| compound | symmetry | case | method | remark | surface energy per unit area [J/m²] | expt. |
|---|---|---|---|---|---|---|
| Al₂GaP₂As (11-20) surface | P3m1, trigonal | 3.9 Å thin film | GGA-PBEsol | - | 0.72 | - |
| LiInAsCl (11-20) surface | R3m, rhombohedral | 4.2 Å thin film | PBE+D4 | doubtful: it includes the strain energy of another functional's geometry | 0.42 | - |
| MgHf₂O₅ (001) surface | Cmcm, orthorhombic | 15.5 Å thin film | r²SCAN | - | 1.93 | - |
| face-centered cubic Zn (001) surface | - | 3.8 Å thin film | GGA-PBEsol | - | 1.06 | Zn (hcp, P63/mmc): mean surface energy 0.8 J/m² |